## ordered Hf₀.₇₅Zr₀.₂₅S₁.₅Se₀.₅ (space group Pm), (001) in-plane biaxial strain of +1.5%
PBE+D3(BJ) results
cell parameter a: 6.393 Å
unit-cell edge length b: 3.696 Å
c lattice constant: 11.62 Å
density: 5.911 g cm⁻³
mean nearest-neighbor separation: 2.572 Å
shortest bond length from Zr to its first coordination sphere: 2.553 Å

## HfZr2N3 (space group I4/mmm), -0.8% uniaxial strain along [001]
GGA-PBEsol results
electronic density of states near the Fermi level (within about 0.2 eV): 0.304 states/eV per atom
E(ε) − E(0): 1.444 meV atom⁻¹
σ_uniaxial (tensile > 0): -4.663 GPa

## Co₄CrTi (space group F4̄3m), (001) in-plane biaxial strain of -1.5%
PW91 results
electronic density of states near the Fermi level (within about 0.2 eV): 1.400 states/eV per atom
spin polarisation of the electronic states near the Fermi level: -13.09 %
maximum local spin moment: 2.727 μB

## AlO₆ScY₂ (space group P4/mmm), at the lattice parameters of La₂ScAlO₆
SCAN results
directional harmonic mean hole mass ⟨1/m_h*⟩⁻¹: 1.091 m₀